Relaxed structures from a DFT study of these cases:
- MoO2Cl2 adsorbed on a full inhibitor layer of 3-hexyne (bound by hexyne + H* → C6H11*; 2.7 per nm²) on amorphous WO3 with 4.1 OH per nm² (a model of tungsten's native oxide)
- the reaction O-H* + MoO2Cl2 → O-MoO2Cl* + HCl at a full inhibitor layer of 3-hexyne (bound by hexyne + H* → C6H11*; 2.7 per nm²) on amorphous WO3 with 4.1 OH per nm² (a model of tungsten's native oxide)
- the reaction O-[C6H11]* + MoO2Cl2 → O-MoOCl2(O[C6H11])* at a full inhibitor layer of 3-hexyne (bound by hexyne + H* → C6H11*; 2.7 per nm²) on amorphous WO3 with 4.1 OH per nm² (a model of tungsten's native oxide)
- MoO2Cl2 adsorbed on a full inhibitor layer of 3-hexyne (bound by hexyne + H* → C6H11*; 2.7 per nm²), less one molecule per cell, on amorphous WO3 with 4.1 OH per nm² (a model of tungsten's native oxide)
- the reaction O-H* + MoO2Cl2 → O-MoO2Cl* + HCl at a full inhibitor layer of 3-hexyne (bound by hexyne + H* → C6H11*; 2.7 per nm²), less one molecule per cell, on amorphous WO3 with 4.1 OH per nm² (a model of tungsten's native oxide)
- the reaction O-[C6H11]* + MoO2Cl2 → O-MoOCl2(O[C6H11])* at a full inhibitor layer of 3-hexyne (bound by hexyne + H* → C6H11*; 2.7 per nm²), less one molecule per cell, on amorphous WO3 with 4.1 OH per nm² (a model of tungsten's native oxide)

They can include metastable forms and reference structures, such as a clean host or a free molecule. Learned potentials proposed many of the starting structures, and made any amorphous part.

A slab (C24Cl2H46MoO77W24), relaxed in r2SCAN+rVV10 with the first 41 atoms held:
174
Lattice="13 0 0 -6.5 11.2583 0 0 0 30" pbc="T T F"
O 9.265 6.312 6
O 4.03 7.802 6.834
O 5.083 1.396 6.901
O 6.802 7.093 6.995
W 8.525 6.497 7.505
O 9.619 2.319 7.848
W 5.19 7.299 7.954
O -4.59 11.031 8.09
O 8.461 4.839 8.161
O -3.351 7.589 8.39
W 5.209 1.922 8.495
O -0.436 8.037 8.541
O 4.078 3.421 8.591
O 6.772 2.964 8.651
O 0 2.267 8.779
O 4.562 5.848 8.786
O 1.914 5.646 9.039
W 8.707 3.062 9.056
O 5.324 8.605 9.173
O 6.236 0.538 9.312
O -2.498 9.727 9.434
O 3.776 1.086 9.534
O 7.17 6.813 9.628
W -1.751 8.041 9.59
W 3.143 4.679 9.686
W -3.952 10.958 9.659
O -5.116 9.355 10.006
O -2.032 6.262 10.066
O 8.383 1.628 10.191
O 9.856 3.882 10.182
O 2.038 3.284 10.321
W 0.402 2.379 10.408
O 1.269 0.734 10.642
W 6.707 8.163 10.662
O -0.513 4.042 10.75
W 7.045 0.512 11.014
O 11.819 1.503 11.228
O 2.555 7.682 11.188
O 1.342 10.29 11.179
O 3.686 5.254 11.291
O -0.996 8.367 11.286
O 5.685 9.828 11.325
W -1.94 4.944 11.439
O 5.27 7.295 11.638
O 5.365 0.192 11.729
O -3.504 10.387 11.776
O 9.235 5.748 11.971
O 7.755 7.901 12.189
W 5.135 11.239 12.225
O -1.017 6.102 12.442
W 3.57 7.032 12.377
O 7.278 1.62 12.533
O 3.226 1.673 12.643
O 3.482 11.009 12.725
O 0.659 2.812 12.844
O 10.579 3.74 12.779
W 3.891 0.137 12.933
W -0.71 8.167 13.181
W 8.744 6.782 13.342
O 1 8.691 13.347
O -2.718 7.691 13.439
O 2.34 6.048 13.502
O 3.601 8.472 13.559
O -1.367 9.707 13.666
O 6.137 11.248 13.675
O 7.217 5.915 14.002
O 4.622 5.903 14.103
O 5.314 0.944 14.208
O 6.214 3.483 14.288
W 6.872 1.793 14.384
O 8.682 2.759 14.537
W 0.756 3.276 14.514
O 9.643 5.425 14.538
W 2.439 9.757 14.451
O -3.657 10.869 14.536
O 1.442 11.253 14.462
O 2.662 3.511 14.641
W 10.194 3.682 14.685
O -0.861 4.107 14.718
O 10.99 1.809 14.77
O -0.543 7.169 14.823
O 8.186 8.159 14.876
H -1.321 6.63 15.036
W 3.171 5.273 15.086
O 4.013 10.466 15.345
W 6.243 5.137 15.426
H 0.562 5.813 15.401
O 0.48 1.823 15.506
O 1.169 5.049 15.539
W -4.594 9.758 15.617
W 11.823 0.486 15.679
O 1.861 8.945 15.82
O 4.567 4.436 16.071
O 6.809 10.494 16.087
O 6.896 1.696 16.24
H 4.035 1.908 16.398
O 6.003 6.722 16.409
O 7.444 4.501 16.451
O 3.026 6.493 16.492
O 10.34 3.832 16.552
H -2.787 6.356 16.609
H -1.207 10.998 16.577
O -3.691 9.509 17.046
H 4.781 8.718 17.193
H 3.107 0.74 17.349
O 11.493 0.886 17.299
C 4.024 1.33 17.323
C 5.257 0.427 17.428
C -1.962 4.632 17.417
C -2.101 5.964 17.352
C 6.504 1.251 17.457
H 8.286 6.54 17.52
C 6.362 7.416 17.521
H 2.399 4.272 17.704
H -0.507 3.153 17.848
C 2.562 6.417 17.782
H -1.517 7.943 17.808
C 5.619 8.486 17.846
H 2.327 8.476 17.851
H 3.999 2.041 18.154
H -0.339 6.739 18.271
C -1.413 6.949 18.25
C 7.579 6.936 18.252
H -1.299 11.074 18.331
H 8.001 2.365 18.357
C -1.134 3.866 18.393
C 2.575 5.066 18.435
C 2.238 7.555 18.41
C 7.168 1.69 18.536
H 4.719 4.777 18.468
H 6.418 10.289 18.602
H 8.06 7.804 18.705
H 10.336 2.418 18.89
H -0.468 4.562 18.906
H 6.89 4.966 18.873
H 3.922 10.35 18.879
C 5.871 9.416 18.987
O 1.186 1.43 19.114
H 1.744 5.016 19.143
C 3.891 4.816 19.174
C 7.315 5.867 19.314
H 0.184 9.104 19.337
C 11.008 3.103 19.404
C 4.58 9.911 19.632
H 3.856 3.876 19.724
C -1.962 6.972 19.679
H -3.025 7.216 19.681
H 6.513 8.946 19.737
H 8.253 5.585 19.798
C 1.726 7.657 19.813
H 4.089 5.621 19.885
H 1.697 9.821 19.873
H 6.306 0.42 20.026
C 6.8 1.393 19.954
H 10.413 3.791 20.007
H 1.05 6.825 20.042
C 1.013 8.987 20.039
H -1.365 2.507 20.07
H 6.629 6.235 20.081
H 4.049 9.092 20.118
H -1.845 6.001 20.165
Cl -3.489 10.21 20.167
H 6.059 2.128 20.301
H -1.445 7.718 20.286
H 4.783 10.68 20.379
Mo 1.895 0.865 20.525
H 2.55 7.56 20.532
H 8.781 0.741 20.568
C 8.006 1.44 20.889
H 8.449 2.438 20.896
O 2.982 2.04 21.03
H 0.621 9.067 21.054
H 7.722 1.189 21.912
Cl 0.318 0.617 22.113

A slab (C24Cl2H46MoO77W24), relaxed in r2SCAN+rVV10 with the first 41 atoms held:
174
Lattice="13 0 0 -6.5 11.2583 0 0 0 30" pbc="T T F"
O 9.265 6.312 6
O 4.03 7.802 6.834
O 5.083 1.396 6.901
O 6.802 7.093 6.995
W 8.525 6.497 7.505
O 9.619 2.319 7.848
W 5.19 7.299 7.954
O -4.59 11.031 8.09
O 8.461 4.839 8.161
O -3.351 7.589 8.39
W 5.209 1.922 8.495
O -0.436 8.037 8.541
O 4.078 3.421 8.591
O 6.772 2.964 8.651
O 0 2.267 8.779
O 4.562 5.848 8.786
O 1.914 5.646 9.039
W 8.707 3.062 9.056
O 5.324 8.605 9.173
O 6.236 0.538 9.312
O -2.498 9.727 9.434
O 3.776 1.086 9.534
O 7.17 6.813 9.628
W -1.751 8.041 9.59
W 3.143 4.679 9.686
W -3.952 10.958 9.659
O -5.116 9.355 10.006
O -2.032 6.262 10.066
O 8.383 1.628 10.191
O 9.856 3.882 10.182
O 2.038 3.284 10.321
W 0.402 2.379 10.408
O 1.269 0.734 10.642
W 6.707 8.163 10.662
O -0.513 4.042 10.75
W 7.045 0.512 11.014
O 11.819 1.503 11.228
O 2.555 7.682 11.188
O 1.342 10.29 11.179
O 3.686 5.254 11.291
O -0.996 8.367 11.286
O 5.688 9.828 11.318
W -1.936 4.946 11.437
O 5.268 7.298 11.637
O 5.365 0.192 11.73
O -3.502 10.38 11.777
O 9.238 5.757 11.968
O 7.753 7.91 12.195
W 5.138 11.238 12.219
O -1.014 6.104 12.442
W 3.569 7.03 12.379
O 7.276 1.632 12.524
O 3.219 1.662 12.647
O 3.485 11.002 12.719
O 0.641 2.805 12.825
O 10.581 3.742 12.77
W 3.89 0.128 12.937
W -0.706 8.163 13.185
W 8.749 6.789 13.339
O -2.716 7.701 13.428
O 1.005 8.685 13.361
O 2.317 6.055 13.505
O 3.604 8.467 13.564
O -1.356 9.709 13.661
O 6.142 11.25 13.666
O 7.215 5.917 13.982
O 4.608 5.878 14.064
O 5.314 0.942 14.208
O 6.201 3.484 14.281
W 6.869 1.797 14.368
W 2.441 9.765 14.442
O 1.439 11.256 14.435
O 8.679 2.773 14.505
W 0.748 3.265 14.498
O 9.648 5.428 14.533
O -3.652 10.858 14.547
O 2.647 3.511 14.594
W 10.194 3.682 14.676
O -0.859 4.115 14.716
O 10.994 1.817 14.751
O -0.561 7.181 14.837
O 8.211 8.15 14.908
W 3.151 5.269 15.071
H -1.341 6.645 15.053
O 4.018 10.484 15.324
W 6.224 5.146 15.388
O 0.483 1.816 15.498
H 0.556 5.756 15.504
O 1.174 5 15.591
W -4.597 9.761 15.636
W 11.824 0.497 15.671
O 1.889 8.992 15.842
O 4.537 4.433 16.045
O 6.794 10.488 16.077
O 6.946 1.692 16.215
O 5.942 6.74 16.338
H 4.229 1.656 16.421
O 7.417 4.537 16.441
O 3.008 6.519 16.446
O 10.317 3.813 16.546
H -3.05 6.298 16.649
H -0.947 10.828 16.774
H 4.626 8.716 17.05
O -3.724 9.546 17.09
O 11.481 0.912 17.285
C 4.298 1.216 17.417
C 6.783 1.161 17.45
C -2.05 4.656 17.424
C -2.327 5.967 17.386
C 6.214 7.444 17.468
C 5.543 0.335 17.559
H 3.394 0.636 17.602
H 8.143 6.595 17.6
H 1.208 7.928 17.559
C 5.43 8.496 17.747
H -0.489 3.276 17.824
C 2.716 6.521 17.795
H -1.888 7.984 17.841
H 2.574 3.731 17.976
H 4.336 2.036 18.136
H 8.445 2.205 18.086
H 4.481 5.383 18.136
H -0.645 6.849 18.32
C -1.724 7.001 18.288
C 7.378 6.974 18.28
C 1.753 7.317 18.266
C 7.655 1.526 18.4
C -1.138 3.962 18.38
H -0.969 11.071 18.516
C 3.532 5.582 18.627
H 6.148 10.296 18.595
H 3.627 10.289 18.712
H -0.495 4.712 18.848
H 6.648 4.994 18.817
H 7.813 7.841 18.781
C 2.801 4.267 18.901
C 5.594 9.404 18.916
H 10.52 2.373 18.994
O 1.201 1.161 19.129
C 7.043 5.887 19.302
C 11.104 3.171 19.45
H 1.863 4.443 19.43
H -0.077 9.008 19.41
H 3.424 3.615 19.519
C 4.253 9.848 19.492
H 3.763 6.075 19.574
C -2.273 7.003 19.717
H -3.347 7.182 19.724
C 1.397 7.453 19.716
H 6.195 8.926 19.693
C 7.589 1.174 19.845
H 7.946 5.589 19.839
H 1.534 9.612 19.765
H 3.716 8.999 19.918
H 6.838 0.403 20.025
H 10.433 3.823 20.013
H 6.311 6.241 20.031
H 0.669 6.686 20.01
C 0.816 8.832 20.013
H 8.551 0.751 20.159
H -1.196 2.715 20.152
H -2.091 6.047 20.212
H 2.272 7.271 20.348
H -1.8 7.785 20.313
H 4.391 10.598 20.275
H 6.317 2.829 20.451
H 8.04 3.175 20.562
Mo 1.67 1.122 20.738
C 7.287 2.4 20.712
Cl 3.882 0.739 20.906
H 0.545 8.935 21.065
O 1.3 2.622 21.39
H 7.274 2.137 21.772
Cl -5.988 10.808 21.853

A slab (C24Cl2H46MoO77W24), relaxed in r2SCAN+rVV10 with the first 41 atoms held:
174
Lattice="13 0 0 -6.5 11.2583 0 0 0 30" pbc="T T F"
O 9.265 6.312 6
O 4.03 7.802 6.834
O 5.083 1.396 6.901
O 6.802 7.093 6.995
W 8.525 6.497 7.505
O 9.619 2.319 7.848
W 5.19 7.299 7.954
O -4.59 11.031 8.09
O 8.461 4.839 8.161
O -3.351 7.589 8.39
W 5.209 1.922 8.495
O -0.436 8.037 8.541
O 4.078 3.421 8.591
O 6.772 2.964 8.651
O 0 2.267 8.779
O 4.562 5.848 8.786
O 1.914 5.646 9.039
W 8.707 3.062 9.056
O 5.324 8.605 9.173
O 6.236 0.538 9.312
O -2.498 9.727 9.434
O 3.776 1.086 9.534
O 7.17 6.813 9.628
W -1.751 8.041 9.59
W 3.143 4.679 9.686
W -3.952 10.958 9.659
O -5.116 9.355 10.006
O -2.032 6.262 10.066
O 8.383 1.628 10.191
O 9.856 3.882 10.182
O 2.038 3.284 10.321
W 0.402 2.379 10.408
O 1.269 0.734 10.642
W 6.707 8.163 10.662
O -0.513 4.042 10.75
W 7.045 0.512 11.014
O 11.819 1.503 11.228
O 2.555 7.682 11.188
O 1.342 10.29 11.179
O 3.686 5.254 11.291
O -0.996 8.367 11.286
O 5.688 9.828 11.334
W -1.939 4.947 11.439
O 5.269 7.296 11.64
O 5.367 0.197 11.729
O -3.501 10.393 11.774
O 9.236 5.754 11.968
O 7.754 7.905 12.186
W 5.132 11.241 12.229
O -1.018 6.104 12.443
W 3.569 7.034 12.378
O 7.286 1.616 12.538
O 3.23 1.687 12.625
O 3.48 11.009 12.728
O 0.652 2.803 12.846
O 10.578 3.745 12.78
W 3.888 0.15 12.93
W -0.716 8.172 13.183
W 8.742 6.786 13.341
O -2.719 7.696 13.44
O 0.996 8.693 13.358
O 2.336 6.044 13.5
O 3.595 8.469 13.567
O 12.626 0.003 13.685
O -1.373 9.713 13.663
O 7.213 5.921 13.996
O 4.617 5.895 14.095
O 5.304 0.949 14.211
O 6.213 3.487 14.279
W 6.864 1.801 14.377
O 8.681 2.775 14.525
W 0.748 3.274 14.514
O 9.638 5.436 14.534
W 2.428 9.752 14.464
O -3.678 10.896 14.523
O 1.432 11.246 14.47
O 2.655 3.501 14.641
W 10.189 3.694 14.685
O -0.865 4.112 14.717
O 10.979 1.82 14.79
O -0.545 7.178 14.827
O 8.178 8.175 14.864
W 3.167 5.261 15.078
H -1.328 6.655 15.063
W 6.236 5.146 15.421
H 0.559 5.813 15.389
O 4.004 10.473 15.351
O 0.47 1.829 15.52
O 1.164 5.048 15.531
W -4.608 9.776 15.603
W 11.807 0.493 15.692
O 1.868 8.944 15.843
O 4.567 4.423 16.061
O 6.796 10.504 16.095
O 6.935 1.704 16.224
O 7.437 4.515 16.449
O 5.977 6.734 16.389
O 3.027 6.468 16.497
H 4.273 1.514 16.602
O 10.329 3.87 16.555
H -2.845 6.407 16.586
H -0.757 10.756 16.881
O -3.692 9.532 17.023
H 4.717 8.711 17.21
O 11.479 0.898 17.314
C -2.139 6.031 17.318
C -1.978 4.703 17.396
C 6.885 1.185 17.472
H 8.257 6.563 17.483
C 6.333 7.435 17.498
C 4.405 1.047 17.58
H 2.408 4.21 17.636
C 5.72 0.269 17.66
H 3.566 0.371 17.742
H -1.568 8.024 17.739
H -0.499 3.257 17.815
C 2.581 6.35 17.789
C 5.572 8.487 17.842
H 2.329 8.407 17.929
H 8.491 2.361 18.011
H -0.375 6.837 18.215
C -1.452 7.038 18.196
C 7.564 6.979 18.215
H 4.384 1.841 18.33
C 7.776 1.625 18.371
C -1.113 3.975 18.369
C 2.572 4.976 18.399
H 4.705 4.603 18.497
C 2.257 7.465 18.457
H 8.055 7.855 18.642
H 6.372 10.289 18.578
H -0.699 11.017 18.621
H -0.439 4.697 18.834
H 6.891 5.022 18.885
H 10.458 2.47 18.981
C 5.854 9.409 18.981
H 3.902 10.345 18.988
Cl 1.265 1.5 19.133
H 1.718 4.913 19.078
C 3.854 4.666 19.174
C 7.311 5.935 19.303
C 11.084 3.234 19.438
H 0.298 9.047 19.503
C -1.996 7.084 19.627
H -3.059 7.318 19.629
H 3.761 3.713 19.699
H 6.538 8.945 19.695
C 4.596 9.888 19.696
C 7.815 1.274 19.818
H 8.252 5.671 19.791
H 4.06 5.443 19.912
C 1.766 7.5 19.872
H 7.115 0.466 20.042
H 10.449 3.927 19.993
O -3.867 9.925 19.952
H 8.815 0.901 20.073
H -1.249 2.736 20.144
H -1.858 6.128 20.135
H 6.626 6.317 20.065
H 1.057 6.683 20.054
H 1.832 9.649 20.118
H -1.491 7.854 20.213
C 1.11 8.837 20.201
H 4.089 9.057 20.19
H 6.507 2.876 20.486
H 8.216 3.289 20.525
H 4.842 10.636 20.453
Mo 2.319 0.174 20.613
H 2.594 7.321 20.57
C 7.503 2.484 20.703
H 0.705 8.846 21.214
Cl 4.244 1.073 21.365
H 7.547 2.216 21.761
O -5.21 11.176 21.912

A slab (C24H46O75W24), relaxed in r2SCAN+rVV10 with the first 41 atoms held:
169
Lattice="13 0 0 -6.5 11.2583 0 0 0 30" pbc="T T F"
O 9.265 6.312 6
O 4.03 7.802 6.834
O 5.083 1.396 6.901
O 6.802 7.093 6.995
W 8.525 6.497 7.505
O 9.619 2.319 7.848
W 5.19 7.299 7.954
O -4.59 11.031 8.09
O 8.461 4.839 8.161
O -3.351 7.589 8.39
W 5.209 1.922 8.495
O -0.436 8.037 8.541
O 4.078 3.421 8.591
O 6.772 2.964 8.651
O 0 2.267 8.779
O 4.562 5.848 8.786
O 1.914 5.646 9.039
W 8.707 3.062 9.056
O 5.324 8.605 9.173
O 6.236 0.538 9.312
O -2.498 9.727 9.434
O 3.776 1.086 9.534
O 7.17 6.813 9.628
W -1.751 8.041 9.59
W 3.143 4.679 9.686
W -3.952 10.958 9.659
O -5.116 9.355 10.006
O -2.032 6.262 10.066
O 8.383 1.628 10.191
O 9.856 3.882 10.182
O 2.038 3.284 10.321
W 0.402 2.379 10.408
O 1.269 0.734 10.642
W 6.707 8.163 10.662
O -0.513 4.042 10.75
W 7.045 0.512 11.014
O 11.819 1.503 11.228
O 2.555 7.682 11.188
O 1.342 10.29 11.179
O 3.686 5.254 11.291
O -0.996 8.367 11.286
O 5.684 9.826 11.325
W -1.94 4.944 11.44
O 5.271 7.294 11.637
O 5.363 0.195 11.728
O -3.503 10.384 11.776
O 9.238 5.748 11.972
O 7.754 7.902 12.192
W 5.132 11.239 12.222
O -1.015 6.1 12.44
W 3.571 7.033 12.376
O 7.283 1.615 12.536
O 3.219 1.666 12.654
O 3.48 11.009 12.724
O 0.663 2.815 12.84
O 10.579 3.739 12.782
W 3.892 0.131 12.935
W -0.706 8.167 13.178
W 8.747 6.784 13.343
O 1.005 8.693 13.346
O -2.713 7.692 13.431
O 2.344 6.049 13.501
O 3.604 8.471 13.561
O 12.633 0 13.671
O -1.36 9.706 13.665
O 7.222 5.912 14
O 4.629 5.896 14.097
O 5.316 0.941 14.205
O 6.213 3.479 14.282
W 6.872 1.79 14.387
O 8.683 2.763 14.548
W 0.761 3.279 14.51
O 9.648 5.429 14.54
W 2.436 9.752 14.455
O -3.643 10.854 14.544
O 1.446 11.252 14.471
O 2.668 3.513 14.641
W 10.196 3.686 14.689
O -0.856 4.109 14.715
O 10.989 1.812 14.783
O -0.537 7.164 14.816
O 8.211 8.146 14.894
H -1.309 6.612 15.018
W 3.179 5.274 15.083
O 4.014 10.463 15.349
W 6.247 5.132 15.424
H 0.571 5.819 15.398
O 0.484 1.827 15.501
O 1.177 5.054 15.539
W -4.58 9.749 15.631
W 11.825 0.482 15.675
O 1.857 8.94 15.822
O 4.572 4.44 16.078
O 6.818 10.493 16.066
O 6.875 1.696 16.242
H 3.985 1.864 16.348
O 7.446 4.484 16.443
O 6.027 6.72 16.409
O 3.053 6.506 16.479
O 10.353 3.849 16.556
H -2.703 6.385 16.596
H -1.231 11 16.644
O -3.694 9.52 17.074
H 4.9 8.764 17.234
O 11.518 0.876 17.303
C 3.995 1.363 17.316
C -2.019 5.974 17.332
H 3.081 0.776 17.417
C -1.925 4.639 17.41
C 5.229 0.464 17.466
C 6.485 1.278 17.469
H 8.32 6.437 17.48
C 6.436 7.398 17.514
H 2.341 4.326 17.689
H -1.289 7.92 17.72
C 2.62 6.457 17.778
H -0.5 3.137 17.861
H 2.532 8.528 17.853
C 5.744 8.496 17.862
H 3.991 2.133 18.09
C -1.285 6.943 18.211
C 7.646 6.871 18.22
H 8.008 2.384 18.331
H -0.233 6.65 18.287
C -1.123 3.86 18.398
C 2.534 5.106 18.43
C 2.386 7.614 18.412
H -1.336 11.151 18.394
C 7.168 1.724 18.533
H 4.649 4.656 18.56
H 6.608 10.279 18.601
H 8.173 7.721 18.654
H 10.319 2.435 18.874
H -0.458 4.547 18.923
H 6.886 4.94 18.876
C 6.074 9.406 18.999
H 4.149 10.398 19.045
H 1.672 5.105 19.102
C 3.795 4.767 19.227
C 7.355 5.827 19.3
H 0.344 9.193 19.297
C 10.99 3.115 19.396
C -1.883 7.08 19.615
H -2.914 7.43 19.563
H 6.756 8.92 19.7
C 4.835 9.906 19.738
H 3.663 3.833 19.777
H 8.289 5.514 19.772
C 1.877 7.75 19.812
H 1.86 9.915 19.82
H 4.023 5.558 19.944
C 6.82 1.451 19.961
H 10.393 3.818 19.98
C 1.171 9.09 20.004
H 6.345 0.471 20.057
H -1.404 2.519 20.081
H -1.88 6.122 20.138
H 6.697 6.234 20.071
H 1.198 6.927 20.06
H -1.316 7.796 20.213
H 4.307 9.083 20.22
H 6.07 2.179 20.299
H 2.701 7.67 20.532
H 5.108 10.634 20.504
H 8.819 0.849 20.57
C 8.032 1.538 20.884
H 8.454 2.544 20.872
H 0.777 9.195 21.016
H 7.76 1.298 21.914

A slab (C24Cl2H46MoO77W24), relaxed in r2SCAN+rVV10 with the first 41 atoms held:
174
Lattice="13 0 0 -6.5 11.2583 0 0 0 30" pbc="T T F"
O 9.265 6.312 6
O 4.03 7.802 6.834
O 5.083 1.396 6.901
O 6.802 7.093 6.995
W 8.525 6.497 7.505
O 9.619 2.319 7.848
W 5.19 7.299 7.954
O -4.59 11.031 8.09
O 8.461 4.839 8.161
O -3.351 7.589 8.39
W 5.209 1.922 8.495
O -0.436 8.037 8.541
O 4.078 3.421 8.591
O 6.772 2.964 8.651
O 0 2.267 8.779
O 4.562 5.848 8.786
O 1.914 5.646 9.039
W 8.707 3.062 9.056
O 5.324 8.605 9.173
O 6.236 0.538 9.312
O -2.498 9.727 9.434
O 3.776 1.086 9.534
O 7.17 6.813 9.628
W -1.751 8.041 9.59
W 3.143 4.679 9.686
W -3.952 10.958 9.659
O -5.116 9.355 10.006
O -2.032 6.262 10.066
O 8.383 1.628 10.191
O 9.856 3.882 10.182
O 2.038 3.284 10.321
W 0.402 2.379 10.408
O 1.269 0.734 10.642
W 6.707 8.163 10.662
O -0.513 4.042 10.75
W 7.045 0.512 11.014
O 11.819 1.503 11.228
O 2.555 7.682 11.188
O 1.342 10.29 11.179
O 3.686 5.254 11.291
O -0.996 8.367 11.286
O 5.677 9.861 11.34
W -1.95 4.932 11.442
O 5.288 7.304 11.631
O 5.362 0.167 11.72
O -3.501 10.379 11.775
O 9.22 5.745 11.976
W 11.632 0.003 12.231
O 7.761 7.921 12.187
W 3.577 7.054 12.385
O 7.266 1.601 12.531
O -1.029 6.09 12.453
O 3.191 1.664 12.613
O 3.479 11.055 12.694
O 10.57 3.753 12.782
W 3.89 0.15 12.93
O 0.576 2.866 12.878
W -0.806 8.115 13.199
O 0.992 8.758 13.24
W 8.704 6.769 13.344
O -2.73 7.673 13.411
O 2.283 6.123 13.457
O 3.647 8.542 13.516
O -1.385 9.674 13.707
O 6.139 11.242 13.743
O 7.145 5.936 13.926
O 4.531 5.922 14.058
O 5.295 0.942 14.176
O 6.185 3.504 14.23
W 2.244 9.651 14.312
W 6.841 1.842 14.378
O 8.658 2.709 14.455
W 0.729 3.33 14.549
O 2.661 3.475 14.542
O -3.643 10.851 14.534
O 1.428 11.241 14.493
O 9.566 5.413 14.565
W 10.128 3.69 14.708
O 10.93 1.719 14.787
O -0.971 3.998 14.847
O -0.458 7.228 14.785
O 8.206 8.141 14.874
W 3.036 5.247 15.037
H 0.065 6.401 14.963
O 1.088 5.063 15.314
W 6.127 5.211 15.364
O 3.976 10.404 15.416
W 11.761 0.342 15.515
O 0.537 1.848 15.616
W -4.543 9.73 15.634
O 1.861 8.856 15.758
O 4.509 4.43 15.979
H -0.877 10.397 16.104
O 6.853 10.464 16.105
O 6.795 1.759 16.227
O 5.852 6.823 16.281
O 7.294 4.596 16.448
H -1.79 5.844 16.537
O 2.87 6.339 16.539
O 10.026 3.734 16.557
H 4.146 8.414 17.133
H -0.278 9.114 17.148
O -3.677 9.448 17.074
C -0.603 10.154 17.133
H 1.417 10.945 17.085
O 11.872 0.928 17.233
O 2.374 1.203 17.335
C 6.554 1.257 17.462
C -2.198 5.669 17.528
C 5.928 7.413 17.509
C 0.489 11.098 17.637
Mo 0.759 1.499 17.737
C 10.157 4.496 17.676
H -1.501 10.253 17.743
H 7.89 6.619 17.768
H 1.391 7.865 17.763
H 2.884 4.091 17.888
C 2.542 6.17 17.879
H -2.439 7.692 17.938
C 4.929 8.236 17.863
H 5.59 3.011 18.014
H 9.447 1.826 18.15
H 4.279 5.055 18.233
C 5.881 2.015 18.338
O 0.659 3.106 18.257
C -1.985 6.826 18.439
H -0.912 7.044 18.406
C 7.079 7.017 18.386
C 1.737 7.085 18.434
C 3.215 4.965 18.464
H 8.378 4 18.671
H 2.935 9.869 18.701
H 0.706 10.911 18.689
H 4.372 10.885 18.712
C 9.452 3.883 18.847
H 7.464 7.916 18.877
C 9.747 2.397 19.029
H 6.369 5.05 18.965
H 10.806 2.212 19.21
C 4.738 8.81 19.228
C 3.875 10.064 19.222
C 6.667 5.985 19.44
H -0.13 8.798 19.555
Cl 0.58 0.292 19.651
H 4.349 1.621 19.735
C 5.445 1.567 19.692
H 5.701 9.004 19.712
H 5.696 0.515 19.849
H 9.706 4.431 19.751
H 4.241 8.05 19.85
H 9.194 2.009 19.886
H -0.173 3.606 19.944
C 3.05 4.666 19.944
H -3.537 6.634 19.946
C -2.46 6.787 19.881
C 1.253 7.144 19.859
H 5.829 6.349 20.035
H 0.492 6.373 20.025
H 7.489 5.761 20.121
H 3.519 3.705 20.159
H 2.009 4.596 20.249
C 0.667 8.5 20.239
H 1.431 9.277 20.221
H 3.644 10.392 20.237
H -2.241 7.744 20.359
H -1.967 6.006 20.46
H 3.543 5.412 20.57
H 2.057 6.907 20.555
H 5.793 3.47 20.693
H 7.121 2.325 20.846
C 6.034 2.413 20.823
Cl -0.513 3.701 21.189
H 0.249 8.464 21.247
H 5.644 2.096 21.791
